Calculated properties

| crystal | space group | measured | functional | result |
|---|---|---|---|---|
| TiF3 | Cmmm | TiF3 (R-3c): Curie-Weiss temperature -75 K (fit over 150-295 K) | r2SCAN+U | Néel transition temperature 33 K; mean-field transition temperature T$_{MF}$ 67 K; Weiss temperature -69 K; magnon bandwidth W 35 meV; maximum spin-wave velocity 19 km s⁻¹; minimum magnon velocity v$_{min}$ 5.4 km s⁻¹ |
| intermetallic Sc$_{2}$InSn$_{2}$ | P4/mbm, No. 127 | - | r²SCAN | formation energy from the elements -0.43 eV per atom |
| PtBe5 | F-43m | - | r²SCAN | B/G ratio 0.99; speed of sound (longitudinal) 7.35 km s⁻¹; transverse speed of sound 4.82 km s⁻¹; Debye-averaged speed of sound 5.28 km s⁻¹; Debye temperature 760 K; theoretical minimum κ$_{L}$ 2.2 W m⁻¹ K⁻¹ |
| Cs2CaCoCl6 | Fm-3m | - | r2SCAN+U+rVV10 | minimum cobalt–chlorine bond distance d$_{min}$ 2.46 angstrom; minimum calcium–chlorine bond distance d$_{min}$ 2.70 angstrom; minimum cesium–chlorine bond distance d$_{min}$ 3.65 angstrom |
| Ba2CuGa4Ge3 | P-4m2 | - | r²SCAN | interband part of Im ε(ω) at a photon energy of 0.5 eV 64; interband part of Im ε(ω) at a photon energy of 0.75 eV 38; interband part of Im ε(ω) at a photon energy of 1 eV 32; interband part of Im ε(ω) at a photon energy of 1.25 eV 25; interband part of Im ε(ω) at a photon energy of 1.5 eV 28; interband part of Im ε(ω) at a photon energy of 2 eV 20 |
| potassium silver mercury fluoride KAg$_{2}$Hg$_{2}$F$_{7}$ | Imm2, No. 44 | - | r²SCAN | calculated electronic band gap 0.79 eV |
| intermetallic CrPd$_{9}$Bi$_{2}$ | P4/mmm, No. 123 | - | r²SCAN | minimum chromium–palladium bond distance d$_{min}$ 2.76 angstrom; distance between nearest palladium atoms 2.76 angstrom; minimum palladium–bismuth bond distance d$_{min}$ 2.85 angstrom |
| intermetallic MnPd$_{5}$Pt$_{2}$ | Pbam, No. 55 | - | r²SCAN | minimum manganese–palladium bond distance d$_{min}$ 2.72 angstrom; minimum palladium–platinum bond distance d$_{min}$ 2.74 angstrom |